Calculated properties

Crystal  Space group  Functional  Formation energy [eV/atom]
Li3H3N2  Pm  RPA@r2SCAN  -0.5